First-principles data

Within r2SCAN, the (111) surface plane of Pd<sub>3</sub>Ag (Pm-3m) (11.3 Å film) is found to have a surface energy of 1.4 J/m².